First-principles data

Q: What does ωB97X-D3(BJ) give for gaseous TeH(NMe2)⁻ (doublet, in loosely held pieces, anion of: (dimethylamido)hydridotellurium)?
A: The minimum Te-H distance is 1.660 Å and the d(Te–N) is 4.589 Å.

Q: What does ωB97X-D3(BJ) give for gaseous TeHEt⁻ (doublet, in loosely held pieces, anion of: ethylhydridotellurium)?
A: The minimum Te-H distance is 1.661 Å.